First-principles data

With DFT-HSE06, we obtain for Pd_C in 4H-SiC (polytype: 4H, site: C (hexagonal), charge: +2 e) (remark: from a small supercell, whose images affect the defect strongly) a minimum principal value of the onsite force-constant tensor Φii of the palladium atom of 16.5 eV/Å², an on-site IFC of Pd (intermediate axis) of 16.5 eV/Å² and an on-site force constant of Pd along the stiffest direction of 17.8 eV/Å².